{"compound": "β-gallium sesquioxide", "space_group": "C2/m, no. 12", "system": "(Ca(Ga) + V(O)) complex, 4 O around the Ga site (mean 1.84 Å) and 3 Ga around the O site (mean 1.91 Å), M = 2 μ_B for charge +3, 1 μ_B for charge +2", "method": "DD-r²SCAN", "remark": "such values missed their lab check", "emission linewidth at 0 K for electron capture by the +3 charge state [eV]": 0.59}